Computed values

crystal	case	theory	remark	ΔE per O → 2 F exchange vs. the bare slab (HF in, H2O out, negative if favorable) [eV]
unsupported 8-cation-layer (101) slab cleaved from ferroelectric o-Hf0.5Zr0.5O2 (Pca21)	spontaneous polarization along c, Hf and Zr on alternating atomic planes, 2:1 F-for-O exchange, 1 O replaced per 37 Å² of each surface	r²SCAN on r²SCAN+rVV10 geometries	not checked against measurements; includes the effect of the field from its faces' net charge; the bare film is only metastable; it may have no barrier to the lower form; only metastable	-3.292